Simulation summary

Task: estimate the r2SCAN on r2SCAN+rVV10 geometries result for a Pca2_1 Hf0.5Zr0.5O2 (010) slab in vacuum (6 cation layers) (polar axis along c, alternating Hf and Zr planes, 1 H2O adsorbed per 27 Å² surface cell on each side) (remark: not checked against measurements).
Answer: energy relative to the bulk monoclinic (P21/c) phase and free H2O at 0 K 280.4 meV per cation and energy of the crystal that it was cut from relative to the bulk monoclinic (P21/c) phase 54.6 meV per cation

Q: What does r2SCAN+rVV10 give for a t-HfO2 (101) slab in vacuum (P42/nmc, 5 cation layers) (Miller indices referred to a 3.6 × 3.6 × 5.2 Å cell, 5 H2O adsorbed per 45 Å² surface cell on each side) (remark: not checked against measurements; it may have no barrier to the lower form; only metastable)?
A: The energy relative to the bulk monoclinic (P21/c) phase and free H2O at 0 K is -30.7 meV per cation and the energy above the lowest structure found for this film is 10 meV per cation.

Q: What does HSE06 on r2SCAN+rVV10 geometries give for a free-standing (010) film of 6 cation layers cut from monoclinic (P21/c) ZrO2 (with 3 H2O taken up on each face per 27 Å² cell) (remark: not checked against measurements)?
A: The energy relative to the bulk monoclinic (P21/c) phase and free H2O at 0 K is -107.7 meV per cation.